| compound | space group | functional | result |
|---|---|---|---|
| C17H13FN2OS | P-1 | r2SCAN+rVV10 shifted to the HSE06 gap | calculated blueshift of the absorption onset from the bandgap 0.11 eV; E_onset (direct absorption, α = 10/μm) 2.81 eV; direct-transition absorption coefficient α(589 nm) 0.00 per μm; ideal PCE at 0.5 μm absorber thickness (direct transitions only) 9.7 % |
| YAuO3 | P21/m | r²SCAN | calculated minimum direct energy gap 1.55 eV; calculated E_g^SOC 1.55 eV |
| Ru2AuAl3 | P4/mmm | r²SCAN | cell volume per atom 14.0 Å³/atom |
| SrSbF7 | P-1 | r²SCAN | shear modulus G 13.8 GPa; E 36.7 GPa; Poisson's ratio (μ) 0.33; calculated density 4.24 g/cm^3; bulk modulus of elasticity 33.3 GPa; universal anisotropy index A^U 3.3 |
| MgPtAg | C2/m | r²SCAN | volume-normalized absorption cross section of a small nanosphere in water (400–700 nm) 24 μm²/μm³; volume-normalized absorption cross section of a small nanosphere in water (700–1350 nm) 4.5 μm²/μm³ |
| HfZrTiNb | P4mm | r²SCAN | main component V_zz of the EFG tensor at Nb 5.53 ×10²¹ V/m²; EFG asymmetry parameter η at the Nb site 0.00; magnitude of the Nb quadrupole coupling constant 42.8 MHz; Nb NQR frequency ν_NQR (highest line) 7.13 MHz |
| NbMoS4 | P-6m2 | r2SCAN+rVV10 | calculated bandgap energy 0.00 eV |
| CaThP2 | R-3m | r2SCAN+rVV10 shifted to the HSE06 gap | calculated blueshift of the absorption onset from the bandgap 0.46 eV; E_onset (direct absorption, α = 10/μm) 1.47 eV; direct-transition absorption coefficient α(589 nm) 24 per μm; ideal PCE at 0.5 μm absorber thickness (direct transitions only) 17.8 % |
| C14H9ClN2O2 | P21 | r2SCAN+rVV10 | avg. Bader charge (C) 0.20 e; avg. Bader charge (H) 0.14 e; avg. Bader charge (O) -1.00 e; avg. Bader charge (N) -0.93 e; avg. Bader charge (Cl) -0.24 e |
| CaAu6Al3 | P1 | r²SCAN | real part of the dielectric constant at a wavelength of 633 nm -15; imaginary part of the dielectric function at 633 nm 17 |
| SrGa2Sn4 | Cmmm | r²SCAN | avg. Bader charge (Sr) 1.37 e; avg. Bader charge (Ga) -0.59 e; avg. Bader charge (Sn) -0.05 e |
| Ba3Co4Si16 | I4/mmm | r²SCAN | CIE L* 77; a* 0.00; color parameter b* 2; C*_ab 2 |